Computed values

Compound	Space group	System	Functional	Remark	Result
Si(100)-p(2×2) (clean, buckled dimers)	-	band of the N-C stretch of CH2 bonded to C and N (mixed with the rock of CH3 bonded to C; the lower in wavenumber of 2 such; 2 modes per cell) at the reacting site after the step Hf(NEtMe)4 → Hf(NEtMe)3* + NEtMe*, cell covering 1.2 square nanometres	r2SCAN+rVV10	the product may have lower forms	intensity-weighted band center in the harmonic approximation 856 cm⁻¹; ν̃_harm with H replaced by ²H 728 cm⁻¹
quartz (SiO2)	No. 154	nearest-neighbor H_i–Mg_Si pair, charge -1, C1 symmetry, local vibrational mode: the 2nd highest of 3, a bend or wag of H across its bond to O, in a phonon gap	HSE06 at r2SCAN's lattice	its lab check passed, but had no case like this	harmonic vibrational frequency (72-site supercell, single k-point) 1035 cm⁻¹
β-Si3N4(0001) with 6.0 NH2 and 6.0 NH per nm²	-	band of the antisymmetric Si-N stretch of NH bonded to two Si (one mode per cell) at the reacting site before the step N-H* + Hf(OMe)4 → N-Hf(OMe)3* + MeOH, 1.5 nm² cell	rev-vdW-DF2	such values missed their lab check in r2SCAN+rVV10; less sure, as it couples to atoms that were held	harmonic frequency 927 cm⁻¹